Simulation summary

We ran r²SCAN on orthorhombic Ga2IrPd2 (space group Cmmm) and found that its imaginary part of the interband dielectric function at 3 eV is 12 and its imaginary part of the interband dielectric function at 5 eV is 8.1.